{"formula": "AlAs2B3N2", "sg": "Pmm2", "xc": "rVV10", "calculated band-gap energy [eV]": 0.00}
{"formula": "O6Pb2SnTi", "sg": "P4/mmm", "xc": "r²SCAN", "calculated band-gap energy [eV]": 2.82}
{"formula": "Ge2O6ScTa", "sg": "Fm-3m", "xc": "GGA-PBE", "calculated band-gap energy [eV]": 1.78}
{"formula": "C3Si7", "sg": "I-4m2", "xc": "GGA-PBEsol", "calculated band-gap energy [eV]": 0.00}
{"formula": "SnPtS2Se2", "sg": "P2/m", "xc": "GW (G0W0 from PBE)", "calculated band-gap energy [eV]": 0.77}
{"formula": "BNNiP", "sg": "P-6m2", "case": "(0001)-plane biaxial strain: +2.4%", "xc": "rev-vdW-DF2", "calculated band-gap energy [eV]": 0.00}
{"formula": "ClNNaTi", "sg": "R3m", "xc": "revPBE", "calculated band-gap energy [eV]": 0.00}
{"formula": "LuO6RbSn2", "sg": "Amm2", "case": "at 1.5 GPa", "xc": "r²SCAN", "calculated band-gap energy [eV]": 2.11}
{"formula": "hexagonal diamond (C)", "experimental value": "C (phase not stated): band gap 5.3 eV", "xc": "GW (G0W0 from PBE)", "calculated band-gap energy [eV]": 4.54}
{"formula": "ordered Hf0.5Zr0.25Ti0.25N", "sg": "Cm", "case": "(001)-plane biaxial strain: +3%", "xc": "rSCAN", "calculated band-gap energy [eV]": 0.00}
{"formula": "CdGe2Cl6", "sg": "P-3m1", "xc": "HSE06@PBE", "calculated band-gap energy [eV]": 3.52}
{"formula": "spinel CdIn2Se4", "experimental value": "CdIn2Se4 (α, P-42m): band gap 1.61 eV (83 K, indirect, photoconductivity)", "xc": "HSE", "remark": "doubtful: the step to a band edge, which was taken from another method's bands, may not hold here", "calculated band-gap energy [eV]": 0.91}
{"formula": "Ba2O6SnTi", "sg": "P4/mmm", "case": "(110)-plane biaxial strain: -1.5%", "xc": "GGA-PBEsol", "calculated band-gap energy [eV]": 2.54}
{"formula": "Co2Fe4NiPt", "sg": "Amm2", "case": "[100] axis strained uniaxially by -2.4%", "xc": "GGA-PBEsol", "calculated band-gap energy [eV]": 0.00}
{"formula": "Ge5Si", "sg": "Imm2", "case": "(001)-plane biaxial strain: -0.5%", "xc": "r²SCAN0", "calculated band-gap energy [eV]": 1.80}
{"formula": "ordered Ta0.5Nb0.5Se4", "sg": "P422", "xc": "HSE03", "calculated band-gap energy [eV]": 0.00}